Calculations on gas-phase dissociative attachment (e + Mn(CO)2 → CO + Mn(CO)⁻) with ωB97M-V//ωB97X-D3(BJ) (remark: not checked against measurements; spin-contaminated) yield a thermochemical threshold energy at 0 K of -0.14 eV.
Calculations on the gas-phase dissociative ionization e⁻ + AlMe2I → AlMe2⁺ + I + 2 e⁻ with CCSD(T)//ωB97X-D3(BJ) (remark: not checked against measurements) yield a thermochemical threshold energy at 0 K of 9.90 eV.
With B2GP-PLYP-D3(BJ)//ωB97X-D3(BJ), we obtain for gas-phase dissociative attachment (e + Ru(CO)4(N2) → CO + Ru(CO)3(N2)⁻) (remark: not checked against measurements) a thermochemical threshold energy at 0 K of -0.45 eV.
Calculations on the gas-phase dissociative electron attachment e⁻ + Si(allyl)H3 → SiH3 + allyl⁻ with r²SCAN-D4//ωB97X-D3(BJ) (remark: not checked against measurements) yield a thermochemical threshold energy at 0 K of 2.33 eV.
Calculations on the reaction NbF4(NCO)(g) + e⁻ → NbF3(NCO)⁺(g) + F⁻(g) + e⁻ with ωB97M-V//ωB97X-D3(BJ) (remark: not checked against measurements) yield a thermochemical threshold energy at 0 K of 9.57 eV.
With r²SCAN-D4//ωB97X-D3(BJ), we obtain for the gas-phase dissociative ionization e⁻ + Mo(iPrCp)2 → Mo(iPrCp) + iPrCp⁺ (rearranged) + 2 e⁻ (remark: not checked against measurements) a thermochemical threshold energy at 0 K of 12.25 eV.
Calculations on the gas-phase ion-pair formation e⁻ + BMe2(PH3) → BMe(PH3)⁺ (rearranged) + CH3⁻ + e⁻ with CCSD(T)//ωB97X-D3(BJ) (remark: not checked against measurements; a structure keeps a stray imaginary mode) yield a thermochemical threshold energy at 0 K of 9.60 eV.
With PBE0-D3(BJ)//ωB97X-D3(BJ), we obtain for the reaction AlF(OH)2(g) + e⁻ → AlF(OH)(g) + OH⁺(g) + 2e⁻ (remark: not checked against measurements) a thermochemical threshold energy at 0 K of 18.19 eV.
Calculations on the gas-phase dissociative electron attachment e⁻ + AlCl3(CO) → AlCl2(CO) + Cl⁻ with PBE0-D3(BJ)//ωB97X-D3(BJ) (remark: not checked against measurements) yield a thermochemical threshold energy at 0 K of 1.31 eV.
With r²SCAN-D4//ωB97X-D3(BJ), we obtain for gas-phase dissociative attachment (e + Co(CO)(NO)(N2) → NO + Co(CO)(N2)⁻) (remark: not checked against measurements) a thermochemical threshold energy at 0 K of 1.32 eV.
Calculations on the gas-phase dissociative electron attachment e⁻ + Ta(iPr)Cl4 → TaCl4⁻ + iPr with ωB97M-V//ωB97X-D3(BJ) (remark: not checked against measurements; a ground state's spin is unsure) yield a thermochemical threshold energy at 0 K of 0.09 eV.
With r²SCAN-D4//ωB97X-D3(BJ), we obtain for the reaction TiF(NH3)(g) + e⁻ → Ti(NH3)⁺(g) + F(g) + 2e⁻ (remark: not checked against measurements; a ground state's spin is unsure) a thermochemical threshold energy at 0 K of 11.54 eV.